Compound & System & Theory & Remark & Result \\
\hline
bare Mo(110) & reaction [C4H9O3P]H* + MoCl5 → [C4H9O3P]MoCl4* + HCl at a full inhibitor layer of butylphosphonic acid (bound by BuPO3H2 → PC4H10O3* + ½ H2; 5.9 per nm²), less one molecule per cell,, 1.54 nm² cell & rev-vdW-DF2//r²SCAN+rVV10 & not checked against measurements; the reference layer relaxed to a lower form & ΔE, separated reactants → separated products 0.48 eV \\
methylated amorphous SiO$_2$ with 2.8 × 10¹⁴ Si-CH$_3$/cm² and 1.4 × 10¹⁴ OH/cm² (SiOCH model) & reaction O-H* + Ru(EtCp)(NC4H4) → O-Ru(EtCp)* + pyrrole (Ru(EtCp)(NC4H4) = (ethylcyclopentadienyl)(pyrrolyl)ruthenium) at a full inhibitor layer of (dimethylamino)trimethylsilane (bound by SiMe3(NMe2) + H* → SiC3H9* + C2H7N; 0.7 per nm²), 1.45 nm² periodic slab model & ωB97M-V//r²SCAN+rVV10 & not checked against measurements; one patch of a glass that a learned potential made; the slab may have a lower form & final-state energy with products adsorbed, relative to reactants at infinite separation 0.56 eV; ΔE, separated reactants → separated products 1.48 eV \\
the reaction CH4* → CH3* + H* on Ru(0001) & - & r²SCAN+rVV10//rev-vdW-DF2 & not checked against measurements & reaction energy relative to isolated adsorbed species, without coadsorbate interactions -0.67 eV \\